crystal & case & theory & remark & result \\
\hline
single gas-phase pair of neutral Ga and Nb atoms & lowest electronic state found, head-on collision, by centre-of-mass energy & scalar-relativistic Hartree-Fock & not checked against measurements & r$_{min}$ at 1 eV 2.118 Å; r$_{min}$ at 3 eV 1.948 Å; r$_{min}$ at 10 eV 1.682 Å; r$_{min}$ at 30 eV 1.394 Å; r$_{min}$ at 100 eV 1.090 Å; r$_{min}$ at 300 eV 0.836 Å \\
an isolated pair of neutral I and Tl atoms & lowest electronic state found, head-on collision, by centre-of-mass energy & scalar-relativistic Hartree-Fock & not checked against measurements; lacks spin-orbit coupling, which matters here & r$_{min}$ at 1 eV 2.191 Å; r$_{min}$ at 3 eV 2.084 Å; r$_{min}$ at 10 eV 1.873 Å; r$_{min}$ at 30 eV 1.614 Å; r$_{min}$ at 100 eV 1.311 Å \\